wurtzite AlN (#186), Zr substituting for Al adjacent to Sc substituting for Al, charge 0, spin 1/2, about C1 symmetry, nucleus: Al with 4 N at 1.88 to 1.89 Å, 3.2 Å from the atom with the most spin by HSE (remark: the isotropic part lacks core polarization) => principal ²⁷Al hyperfine value (smallest in size) 15.3 MHz, principal ²⁷Al hyperfine value (middle in size) 15.6 MHz, principal ²⁷Al hyperfine value (largest in size) 17.7 MHz
corundum (Al₂O₃), Os substituting for Al, charge -2, spin 1/2, about C1 symmetry, nucleus: Al with 6 O at 1.79 to 2.15 Å, 2.59 Å from the atom with the most spin by HSE (remark: this charge is never the stable one; the isotropic part lacks core polarization) => principal ²⁷Al hyperfine value (smallest in size) 24.0 MHz, principal ²⁷Al hyperfine value (middle in size) 24.2 MHz, principal ²⁷Al hyperfine value (largest in size) 32.0 MHz